When KZn4AsP2 (R-3m) is calculated with PBEsol, the net magnetic moment is 0.00 μB/atom. When KLiSi2O5 (P21, No. 4) is calculated with r²SCAN, the net magnetic moment is 0.00 μB/atom. When RbPdH2 (P4/mmm, No. 123) is calculated with r²SCAN, the net magnetic moment is 0.00 μB/atom. When LuAl (Pbcm, No. 57) is calculated with r2SCAN+rVV10, the net magnetic moment is 0.00 μB/atom. When infinite-layer SrFeO2 (P4/mmm, No. 123) is calculated with r²SCAN, the net magnetic moment is 0.00 μB/atom. When LiBeBN2 (Pmma, No. 51) is calculated with r2SCAN+rVV10, the net magnetic moment is 0.00 μB/atom. When CsAu4Cd4 (P4/mmm, No. 123) is calculated with r2SCAN+rVV10, the net magnetic moment is 0.00 μB/atom. We ran r²SCAN on RePt4 (I4/m) and found that its net magnetic moment is 0.00 μB/atom. We ran r²SCAN on Sr2CoScPO3 (P4/nmm, No. 129) (remark: the magnetic order is undecided) and found that its net magnetic moment is 0.08 μB/atom. When CaAg2Ge2 (I4/mmm, No. 139) is calculated with r²SCAN, the net magnetic moment is 0.00 μB/atom. When lithium triborate (I-42d, No. 122) is calculated with r2SCAN+rVV10, the net magnetic moment is 0.00 μB/atom. We ran r²SCAN on Zn3In2S6 (P2/m, No. 10) and found that its net magnetic moment is 0.00 μB/atom. We ran PBEsol on LiMgAg (I4mm, No. 107) and found that its net magnetic moment is 0.00 μB/atom. We ran r²SCAN on Mg3CuZn5 (P-3m1) and found that its net magnetic moment is 0.00 μB/atom. We ran r2SCAN+rVV10 on Li6Ca5In4Cl20 (P-3, No. 147) and found that its net magnetic moment is 0.00 μB/atom. When potassium tetrafluoroborate (I-42m, No. 121) is calculated with r²SCAN, the net magnetic moment is 0.00 μB/atom. We ran r2SCAN+rVV10 on K2GaAlTe4 (P42/mcm) and found that its net magnetic moment is 0.00 μB/atom. We ran r2SCAN+rVV10 on La3I (P-6m2) (remark: the magnetic order is undecided) and found that its net magnetic moment is 0.45 μB/atom. When zinc-blende ruthenium carbide is calculated with r²SCAN, the net magnetic moment is 0.00 μB/atom. We ran r2SCAN+rVV10 on Zn2GeSe4 (I-42m, No. 121) and found that its net magnetic moment is 0.00 μB/atom. We ran r2SCAN+rVV10 on LiBiCl4 (I41/a, No. 88) and found that its net magnetic moment is 0.00 μB/atom. We ran r²SCAN on ThCoIr2Si2 (Cmmm, No. 65) and found that its net magnetic moment is 0.00 μB/atom. When Mg2PtBe (P63/mmc) is calculated with r²SCAN, the net magnetic moment is 0.00 μB/atom. We ran r²SCAN on Li2IrPd (R-3m) and found that its net magnetic moment is 0.00 μB/atom. We ran r2SCAN+rVV10 on CaBrCl (Pmn21) and found that its net magnetic moment is 0.00 μB/atom. When BiIrTe (P213, No. 198) is calculated with rev-vdW-DF2, the net magnetic moment is 0.00 μB/atom. When Bi3O2S2Cl (I4mm, No. 107) is calculated with r2SCAN+D4, the net magnetic moment is 0.00 μB/atom. When antiperovskite Ti3AlN is calculated with r²SCAN, the net magnetic moment is 0.00 μB/atom. When tungsten trioxide (P31m, No. 157) is calculated with r2SCAN+U, the net magnetic moment is 0.00 μB/atom. When CsBeAs (P63/mmc, No. 194) is calculated with r2SCAN+rVV10, the net magnetic moment is 0.00 μB/atom. We ran r²SCAN on MgTaC2 (R-3m) and found that its net magnetic moment is 0.00 μB/atom. When NaPS3 (R3c, No. 161) is calculated with r2SCAN+rVV10, the net magnetic moment is 0.00 μB/atom.